formula; symmetry; method; theoretical energy band gap [eV]
C11H24BrNO2; P-1, #2; DFT-HSE06; 5.81